ωB97X-D3(BJ) gives gaseous PH(NEt2)2 (name: bis(diethylamino)phosphine) a distance from the phosphorus centre to a ligand hydrogen atom of 1.418 Å, a distance from the phosphorus centre to a ligand nitrogen atom of 1.695 Å, a θ_min(H–P–N) of 95 °, a ∠(H–P–N)_max of 96 ° and a bond angle ∠(N–P–N) of 113 °. ωB97X-D3(BJ) predicts that the reactant complex (RC) of the oxidative addition RhCl₃(g) + PH₃(g) → RhH(PH₂)Cl₃(g) (spin singlet) has a P–H distance (bond broken in the reaction) of 1.41 Å, a P-H Mayer bond order (bond broken by the reaction) of 0.93, a d(Rh–P) for the bond formed by the reaction of 2.14 Å, a Rh-P MBO (bond formed on reaction) of 1.13, a d(Rh–H) for the bond formed by the reaction of 2.98 Å and a Rh-H MBO (bond formed on reaction) of 0.02.